## aqueous [Sb(OH)5(H2O)] complex, geometry: octahedral, multiplicity: 1
B3LYP-D4/C-PCM with 12 explicit outer waters results
mean bond length ⟨Sb–OH⟩: 2.000 Å
average Sb–O distance to the coordinated water molecules: 2.140 Å
⟨nHB⟩ donated to outer-shell waters: 6
mean number of H-bonds accepted by the solute from the outer waters: 5.7